{"compound": "Sr2PtZn4Ge3", "space_group": "P-4m2", "method": "r²SCAN", "mean imaginary part of the interband dielectric function from 800 to 2500 nm": 22}
{"compound": "Y2Pd2Pt4B", "space_group": "I4/mmm", "method": "r²SCAN", "EFG Vzz (Y) [×10²¹ V/m²]": -3.83, "(Vxx − Vyy)/Vzz at the Y site": 0.00, "EFG Vzz (Pd) [×10²¹ V/m²]": -7.99, "(Vxx − Vyy)/Vzz at the Pd site": 0.00, "magnitude of CQ(Pd) [MHz]": 128, "highest zero-field quadrupole resonance frequency of the Pd nuclei [MHz]": 38.3}
{"compound": "SrTm2S4", "space_group": "Pnma", "method": "r²SCAN", "ΔE(VB1–VB2) [eV]": 0.06}
{"compound": "CsCO2N6", "space_group": "P21/c", "method": "r²SCAN", "elastic constant C44 [GPa]": 3.8, "elastic constant C55 [GPa]": 3.3, "elastic constant C66 [GPa]": 9.4, "elastic constant C15 [GPa]": 1.9, "elastic constant C25 [GPa]": 1.4, "elastic constant C35 [GPa]": -1.8}